First-principles data

1T-ZrTe2, potassium substitutional on zirconium, substitution level 1/9; LDA (VWN); N(E) within ~0.4 eV of EF: 0.396 states/eV per atom
Ti9MnGe7 in P1, pair in the middle configuration; HSE06; N(E) within ~0.4 eV of EF: 0.439 states/eV per atom; spin polarization near EF: 2.33 %; net spin magnetic moment per cell: 4.409 μ_B; maximum spin magnetic moment on a single atom: 3.961 μ_B